Calculated properties

intermetallic PdCu₄Al₂ in No. 139 / r2SCAN / mean Bader charge (Pd) -1.87 e / mean Bader charge (Cu) -0.39 e / mean Bader charge (Al) 1.71 e
NH₄VO(PO₄)·H₂O in No. 4 / r²SCAN+U+rVV10 / mean Bader charge (N) -1.19 e / mean Bader charge (H) 0.55 e / mean Bader charge (V) 2.16 e / mean Bader charge (P) 3.86 e / mean Bader charge (O) -1.36 e
Nb₂PS₁₀ in No. 18 / r²SCAN+rVV10 / mean Bader charge (Nb) 1.71 e / mean Bader charge (P) 1.58 e / mean Bader charge (S) -0.50 e
CaEu₂AsBr₃ in No. 123 / r²SCAN+rVV10 / mean Bader charge (Ca) 1.50 e / mean Bader charge (Eu) 1.44 e / mean Bader charge (As) -1.92 e / mean Bader charge (Br) -0.82 e
strontium copper germanide (Sr₂Cu₃Ge) in No. 69 / r2SCAN / mean Bader charge (Sr) 1.37 e / mean Bader charge (Cu) -0.57 e / mean Bader charge (Ge) -1.03 e
intermetallic La₁₂ScAl₃ in No. 123 / r2SCAN / mean Bader charge (La) 0.39 e / mean Bader charge (Sc) 0.01 e / mean Bader charge (Al) -1.57 e
K₂Zr(OH)₆ in No. 148 / r2SCAN / mean Bader charge (K) 0.87 e / mean Bader charge (Zr) 2.73 e / mean Bader charge (O) -1.34 e / mean Bader charge (H) 0.60 e
intermetallic La₂YAl₂ in No. 127 / r2SCAN / mean Bader charge (La) 1.10 e / mean Bader charge (Y) 0.90 e / mean Bader charge (Al) -1.55 e
ZrPd3 in Pm-3m / r2SCAN / mean Bader charge (Zr) 1.80 e / mean Bader charge (Pd) -0.60 e
La11Ni4Ge6 in C2/m / r2SCAN / mean Bader charge (La) 1.24 e / mean Bader charge (Ni) -0.87 e / mean Bader charge (Ge) -1.69 e
intermetallic NiPd₂Pt₂ in No. 139 / r2SCAN / mean Bader charge (Ni) 0.51 e / mean Bader charge (Pd) 0.04 e / mean Bader charge (Pt) -0.29 e
intermetallic La₈RuAg₂ in No. 12 / r2SCAN / mean Bader charge (La) 0.67 e / mean Bader charge (Ru) -2.00 e / mean Bader charge (Ag) -1.67 e
La2CrN3 in Immm / r2SCAN / mean Bader charge (La) 1.82 e / mean Bader charge (Cr) 1.25 e / mean Bader charge (N) -1.63 e
intermetallic FeRh₃Ga₄ in No. 123 / r2SCAN / mean Bader charge (Fe) 0.05 e / mean Bader charge (Rh) -0.69 e / mean Bader charge (Ga) 0.50 e
manganese indium aluminum selenide (MnIn₂AlSe₆) in No. 15 / r²SCAN+rVV10 / mean Bader charge (Mn) 1.21 e / mean Bader charge (In) 1.15 e / mean Bader charge (Al) 2.24 e / mean Bader charge (Se) -0.96 e
intermetallic Ca₂Au₃In₅ in No. 36 / r2SCAN / mean Bader charge (Ca) 1.41 e / mean Bader charge (Au) -1.30 e / mean Bader charge (In) 0.22 e